LAK gives Au6PdCd (I4/mmm) (remark: doubtful: it includes the strain energy of another functional's geometry) a formation energy per atom of -0.09 eV per atom.
hybrid DFT (HSE06) predicts that BiZnCu (F-43m) has a DOS near EF (about ±0.2 eV) of 0.274 states/eV per atom and a Fermi velocity averaged over the Fermi surface of 11.49 10⁵ m/s.